Simulation summary

r²SCAN predicts that Ca₃NiGa₃ in C2/m has a volume of 23 Å³ per atom.
r²SCAN gives BaLa₂Co in P3̄m1 a site moments (Ba) of 0.22 μB.
r²SCAN+rVV10 gives Cs₂MnNbSe₄ in Fddd a nearest neighbours (Nb–Se) of 2.45 Å, a nearest neighbours (Mn–Se) of 2.51 Å and a nearest neighbours (Cs–Se) of 3.66 Å.
r²SCAN gives HfTiPd₂Cu₂In₂ in P4̄m2 a field gradient Vzz (Cu) of -0.23 ×10²¹ V/m², a field gradient's asymmetry (Cu) of 0.28, a quadrupole coupling size (Cu) of 1.24 MHz and a highest NQR line (Cu) of 0.630 MHz.
r²SCAN gives Sc₂ZnGa₉ in P4/mmm a quadrupole coupling size (Zn) of 2.60 MHz and a highest NQR line (Zn) of 0.780 MHz.
r²SCAN+U predicts that LiAgUCl₆ in P3̄1c has a sizes of spin moments (with spin-orbit coupling, U) of 1.78 μB and a net spin moment (with spin-orbit coupling) of 1.90 μB per formula unit.
r²SCAN predicts that CaPt2Al2 in I4/mmm has a wavelength (dip in reflectance) of 390 nm and a reflectance (dip in reflectance) of 35 %.
r²SCAN predicts that Mg₂CrPd₉ in P4/mmm has a magnetic moment of 0.0 μB per atom.
r²SCAN predicts that FeCuZn₂ in R3̄m has a calculated band gap of 0.0 eV.
r²SCAN+rVV10 gives FrSb in P2₁2₁2₁ a volume of 48 Å³ per atom.
r²SCAN gives La₆Ru₂RhAu in R3 an electrons per atom (filled shells, La 5d) of 2.1, a band centre from the Fermi level (filled shells, La 5d) of -1.82 eV, an electrons per atom (filled shells, La 4f) of 0.2, a band centre from the Fermi level (filled shells, La 4f) of -1.71 eV, an electrons per atom (filled shells, Ru 4d) of 7.5 and a band centre from the Fermi level (filled shells, Ru 4d) of -1.82 eV.
r²SCAN+rVV10 gives C₁₂H₈AgAsF₆N₄S in P1̄ a mean Bader basin volume (F) of 14.9 Å³.
r²SCAN gives Ba₆AuIn in R3̄ (remark: metallic, and in good metals electrons carry most of the heat) a bulk over shear modulus of 2.08, a longitudinal sound speed of 2.14 km/s, a transverse sound speed of 1.16 km/s, a mean sound speed of 1.29 km/s, a Debye temperature of 100 K and a minimum lattice thermal conductivity of 0.17 W/(m K).
r²SCAN predicts that LaZnGe₂ in P2₁/m has a nearest neighbours (Zn–Ge) of 2.44 Å and a nearest neighbours (La–Ge) of 3.17 Å.
r²SCAN gives Ca₂ScHfO₆ in P2₁/c a nearest neighbours (Hf–O) of 2.07 Å, a nearest neighbours (Sc–O) of 2.10 Å and a nearest neighbours (Ca–O) of 2.32 Å.
r²SCAN gives BaRhAl in Pnma an electrons per atom (filled shells, Ba 5p) of 5.9, a band centre from the Fermi level (filled shells, Ba 5p) of -13.70 eV, an electrons per atom (filled shells, Rh 4d) of 8.8, a band centre from the Fermi level (filled shells, Rh 4d) of -2.22 eV, an electrons per atom (filled shells, Al 3p) of 2.1 and a band centre from the Fermi level (filled shells, Al 3p) of -2.86 eV.